{"compound": "O6SnSr2V", "space_group": "P21/c", "method": "r2SCAN+U", "mean Bader basin volume (Sr) [Å³]": 15.6, "mean Bader basin volume (Sn) [Å³]": 9.4, "mean Bader basin volume (V) [Å³]": 6.8, "mean Bader basin volume (O) [Å³]": 12.8}
{"compound": "Br8Na2NbTl", "space_group": "P-1", "method": "r2SCAN+rVV10", "mean Bader basin volume (Na) [Å³]": 10.4, "mean Bader basin volume (Tl) [Å³]": 31.3, "mean Bader basin volume (Nb) [Å³]": 12.2, "mean Bader basin volume (Br) [Å³]": 36.4}